DFT results

ZrSnS3Se [P3m1], -3.6% biaxial strain in the (0001) plane
functional: MACE-MPA-0+D3(BJ) (machine-learned potential)
energy relative to the unstrained cell: 32.51 meV/atom
mean in-plane stress, positive in tension: -6.714 GPa

NbTiSe3Te [P3m1], +1.5% biaxial strain in the (0001) plane, other dimensions held
functional: r2SCAN+rVV10
energy relative to the unstrained cell: 5.166 meV/atom
mean in-plane stress, positive in tension: 2.438 GPa

magnesium monoxide [Fm-3m], +1.6% biaxial strain in the (001) plane
functional: rigid-ion Morse (force field)
energy relative to the unstrained cell: 4.605 meV/atom
mean in-plane stress, positive in tension: 4.643 GPa

In2GaAlN4 [Pm], +5.4% shear strain between [001] and [010]
functional: GFN1-xTB (tight binding)
energy relative to the unstrained cell: 5.087 meV/atom
shear stress: 2.049 GPa

Y3Sc2In3N8 [Pm], +1.5% uniaxial strain along [010]
functional: PBE
energy relative to the unstrained cell: 1.013 meV/atom
uniaxial stress, positive in tension: 1.166 GPa

GaAl2PAs2 [P3m1], -3.6% biaxial strain in the (0001) plane, other dimensions held
functional: GFN1-xTB (tight binding)
energy relative to the unstrained cell: 32.01 meV/atom
mean in-plane stress, positive in tension: -7.072 GPa

Cu2CdSnO4 [C2/m], +1.5% biaxial strain in the (001) plane, other dimensions held
functional: MACE-MPA-0 (machine-learned potential)
energy relative to the unstrained cell: 5.354 meV/atom
mean in-plane stress, positive in tension: 3.765 GPa

TiGeSi2O8 [Immm], -1% biaxial strain in the (100) plane
functional: MACE-MPA-0 (machine-learned potential)
energy relative to the unstrained cell: 2.478 meV/atom
mean in-plane stress, positive in tension: -4.452 GPa

In3GaAl2Sb6 [Cm], +1.6% biaxial strain in the (100) plane
functional: PET-OMAD-S+D3(BJ) (machine-learned potential)
energy relative to the unstrained cell: 4.480 meV/atom
mean in-plane stress, positive in tension: 1.444 GPa

MgCdZn2O4 [Pm], +2% biaxial strain in the (100) plane
functional: PET-OMat-S (machine-learned potential)
energy relative to the unstrained cell: 2.963 meV/atom
mean in-plane stress, positive in tension: 1.679 GPa

In4PAs2Sb [Amm2], +6.75% shear strain between [001] and [100]
functional: SevenNet-0 (machine-learned potential)
energy relative to the unstrained cell: 7.316 meV/atom
shear stress: 1.160 GPa

BiSbTe3 [R3m], +2.25% shear strain between [11-20] and [1-100]
functional: PBE+D3(BJ)
energy relative to the unstrained cell: 1.560 meV/atom
shear stress: 0.670 GPa

KTi2CP [P4mm], -2.25% biaxial strain in the (110) plane
functional: PBEsol
energy relative to the unstrained cell: 8.249 meV/atom
mean in-plane stress, positive in tension: -2.824 GPa

ordered In0.5Al0.5P [P-4m2], -0.8% biaxial strain in the (001) plane
functional: GFN1-xTB (tight binding)
energy relative to the unstrained cell: 0.836 meV/atom
mean in-plane stress, positive in tension: -0.707 GPa

SiPBr [Ima2], +3% uniaxial strain along [001]
functional: PBE+D3(BJ)
energy relative to the unstrained cell: 0.752 meV/atom
uniaxial stress, positive in tension: 0.325 GPa

TiMo [Cmmm], +1% biaxial strain in the (001) plane, other dimensions held
functional: EAM (force field)
remark: doubtful: it relaxed to a cell whose proportions differ from the given one's by over 8%
energy relative to the unstrained cell: 4.078 meV/atom
mean in-plane stress, positive in tension: 3.867 GPa